LDA gives rhombohedral AgBi2Te4 (space group #166) a net magnetization of 0.00 μB/atom.
r2SCAN+rVV10 predicts that NbMo2O8 (space group Cm) has a ρ_calc of 4.56 g/cc, an E_hull (compound itself excluded from the hull) of 32 meV/atom, a cohesive energy per atom of 6.13 eV/atom and a total density of states (TDOS) at E_F of 0.20 per eV per atom.
r2SCAN predicts that tetragonal Ni5Ir2Zn (space group #123) has an incompressibility of 226 GPa.
r2SCAN+rVV10 gives trigonal Ba2O(10-10) surface (space group #164) a γ_surf of 0.38 J/m^2.
r2SCAN predicts that Ge4Se3S (space group Pmn21) has a V/N of 23.1 Å^3/atom.
r2SCAN gives tetragonal Ac3BeN3 (space group #123) a calculated energy gap of 0.00 eV.
r2SCAN gives chalcopyrite cadmium silicon arsenide (space group #122) an ion-clamped dielectric constant (r²SCAN) of 11.38. Experiment gives it an electronic permittivity of 11.6 (in the basal plane).
r2SCAN predicts that tetragonal SrLaPrCo2ThO8(103) surface (space group #99) has a γ_surf of 0.94 J/m^2.